Simulation summary

We ran vdW-DF2 on Ge on the In site (site 1 of 3) in tetragonal In2S3 (substitution level 1/16) (remark: doubtful: it includes the strain energy of another functional's geometry) and found that its energy of substitution is 1.30 eV.

We ran r2SCAN on a neutral Cu interstitial defect in V2AgNaO4F4 (P2/c) (48-atom host supercell) and found that its net magnetic moment of the simulation cell (spin only) is 1 Bohr magnetons and its largest on-site spin moment is 0.441 Bohr magnetons.

When Cd on the In site in In2Ba3P4 (C2/c) (substitution level 1/8) is calculated with r2SCAN, the a-axis lattice constant is 14.09 Å, the unit-cell edge length b is 10.94 Å, the unit-cell edge length c is 7.093 Å, the average of the 4 shortest interatomic distances from the doping site is 2.656 Å and the volumetric strain based on volume per atom is -0.143 %.

We ran LDA on a neutral Al vacancy (next to 6 Al, 2 Cu and 2 Ir) in TiIrCuAl6 (P4mm) (36-atom cell, from the pure elements) and found that its formation enthalpy is 1.39 eV.

We ran r2SCAN on the (010) surface of TiRh6Al5 (Cmmm) (12.6 Å film) and found that its γ_surf is 1.81 J/m2.

When hcp Co (P63/mmc) is calculated with PBEsol+DMFT, the largest persistent d-electron local moment in the paramagnet is 0.677 Bohr magnetons and the max. d-shell μ_inst is 1.597 Bohr magnetons.

We ran SOGGA on the AlSiP3 (001) surface (Pnma) (12.1 Å thick film) and found that its E_vac − E_VBM is 5.02 eV.

When the neutral Cd self-interstitial in Cd2STe (I-42d) (40-atom supercell, referenced to the pure elements) is calculated with HSE06, the formation enthalpy is 2.38 eV.

We ran SevenNet-0 (machine-learned potential) on Pb on the Ta site in L12 Rh3Ta (substitution level 1/8) and found that its energy of substitution is 2.45 eV.

We ran optPBE-vdW on Fe on the Al site in gamma AlTi (substitution level 1/16) and found that its DOS within ~0.4 eV of E_F is 0.896 states/eV per atom.

We ran HSE06 on a neutral Ru vacancy in Ga3Ru2Mg3 (P-62m) (24-atom host supercell) and found that its DOS within ~0.4 eV of E_F is 0.346 states/eV per atom.

When the Pd2PtY3Mg3 (10-10) surface (P-62m) (19.0 Å thick film) is calculated with r2SCAN, the γ_surf is 1.21 J/m2.